DFT results

TiV4C3 [#194] (pressure: 5 GPa) was studied in PBEsol, where its atomic volume equals 10.3 Å3/atom.